a-SiO2 with a surface OH coverage of 4.1 per nm², reaction O-H* + Hf(MeCp)2Me2 → O-Hf(MeCp)2Me* + CH4 (Hf(MeCp)2Me2 = dimethylbis(methylcyclopentadienyl)hafnium) at a full inhibitor layer of (dimethylamino)trimethylsilane (bound by SiMe3(NMe2) + H* → SiC3H9* + C2H7N; 2.8 per nm²), less one molecule per cell,, 1.45 nm² cell, gas at 10 Pa by transition-state theory on HSE06-D3(BJ)//r²SCAN+rVV10 (remark: not checked against measurements; one patch of a glass that a learned potential made; the slab has a lower form; with estimated vibrations) → Arrhenius parameter Ea for the rate constant from the adsorbed state at 250 °C 1.22 eV, base-10 logarithm of the unimolecular rate constant from the adsorbed state in s⁻¹ at 250 °C 0.5, decadic logarithm of the reverse reaction rate constant, k in s⁻¹, at 250 °C -5.7, lg of the reactive collision probability at the surface at 250 °C -9.8